Calculated properties

compound; space group; system; method; result
Y2O2Se; P-3m1; -; the RPA on the bulk modulus (on r²SCAN's orbitals); bulk modulus by the RPA 122 GPa
α-MnS; -; -; r2SCAN; magnetic moment 0.00 μB per atom
Ta-W-Ru compound Ta2WRu; Fm-3m; -; r2SCAN; "shear modulus 130 GPa; Young's modulus 335 GPa"
CdGeN2; Pna21; -; r²SCAN+rVV10; "density 6.80 g/cm³; energy above competing phases -26 meV/atom; cohesive energy 3.91 eV/atom"
CaPb3Se4 (calcium lead selenide); Cmmm; -; HSE06; calculated band gap 0.96 eV
BaGaH5; Pmn21; -; r2SCAN; volume 14.0 Å³ per atom
(110)-oriented D03 GaFe3 surface; -; -; r2SCAN; surface energy 1.87 J/m²
CaMnFeGe2 (calcium manganese iron germanide); P4/nmm; (001) surface; r2SCAN; surface energy 1.13 J/m²